DFT results

Formula, System, Theory, Remark, Segregation energy from the film's middle (negative if favorable) [eV per Nd]
a free-standing (101) film of 6 cation layers cut from tetragonal (P42/nmc) Hf0.5Zr0.5O2, "indexed on a 3.6 × 3.6 × 5.2 Å cell, Hf and Zr in alternate planes, bare, doped with 2 Nd for Hf and 1 O vacancy per 45 Å² cell, dopants in the second cation layer", r2SCAN+rVV10, this method missed its lab check; the doped film is only metastable; includes the doped film's leaving its phase with the dopants in the middle, -0.123